MFM capacitor at V = 0 (film: Pca21 ZrO2 (001), both electrodes: VN (111) with V termination), 8 cation planes thick, rock-salt VN strained to fit the film, abrupt single-domain model, polarization counted from cubic fluorite, at the interface that the polarization points toward by r2SCAN+rVV10 (remark: not checked against measurements; the electrode is strained by up to 5.0%) -> interfacial O–V contact density (O in the film, V in the electrode) 10.0 per nm², minimum d(O–V) across the interface (film O, electrode V) 1.93 Å, avg. contact length, film O to electrode V 2.06 Å, interfacial Zr–V contact density (Zr in the film, V in the electrode) 25.0 per nm², minimum d(Zr–V) across the interface (film Zr, electrode V) 2.72 Å, avg. contact length, film Zr to electrode V 3.16 Å
ferroelectric orthorhombic (Pca2_1) Hf0.5Zr0.5O2(111) sandwiched between short-circuited N-terminated VN(111) electrodes, 6 cation planes thick, ordered alloy, rock-salt VN strained to fit the film, abrupt single-domain model, polarization counted from cubic fluorite, at the interface that the polarization points toward by r2SCAN+rVV10 (remark: not checked against measurements; the electrode is strained by up to 6.9%; an electrode reconstructed) -> interfacial O–V contact density (O in the film, V in the electrode) 4.4 per nm², minimum d(O–V) across the interface (film O, electrode V) 1.89 Å, avg. contact length, film O to electrode V 1.90 Å, interfacial Hf–N contact density (Hf in the film, N in the electrode) 2.2 per nm², minimum d(Hf–N) across the interface (film Hf, electrode N) 2.20 Å, avg. contact length, film Hf to electrode N 2.20 Å